Cu2ZrTeSe2 (C2/m) | hybrid DFT (HSE06) | theoretical band-gap energy: 0.6 eV
MgPd5Sb (P4/mmm) | DFT (r2SCAN) | abs(CQ) for Sb: 49.4 MHz | frequency of the uppermost Sb NQR line: 14.8 MHz
Ag1 In2 Mg1 Te4 (Fmm2) | r2SCAN+rVV10 | principal component of the electric field gradient at the silver site: 2.10 ×10²¹ V/m² | electric field gradient asymmetry η at the silver nucleus: 0.52 | principal component of the electric field gradient at the magnesium site: 0.47 ×10²¹ V/m² | electric field gradient asymmetry η at the magnesium nucleus: 0.22 | abs(CQ) for Mg: 2.25 MHz | frequency of the uppermost Mg NQR line: 0.670 MHz
C₁₀H₆O₂S₂ (P2₁/c) | r2SCAN+rVV10 shifted to the HSE06 gap | n∞: 1.99 | optical dielectric constant: 3.95 | 589 nm refractive index: 2.14 | Δn(λ → ∞): 0.071 | birefringence Δn at 589 nm: 0.113 | reciprocal dispersive power: 6.2